DFT results

1. Hf$_3$S$_2$SeTe$_3$ in R3, no. 146, isolated sheet, 2-layer: HSEsol theoretical smallest valence-to-conduction band gap at the same k-point 1.188 eV
2. Rb$_3$SbF$_6$ in R3, no. 146: GGA-PBEsol lattice constant a 6.787 Å, unit-cell edge length c 15.69 Å
3. TeAsCl in P3m1, no. 156, isolated sheet, 1-layer-thick film: LDA+SOC (remark: doubtful) electron affinity 4.04 eV
4. TlSbF$_6$ in C2/m, no. 12: HSE12s theoretical energy gap 5.48 eV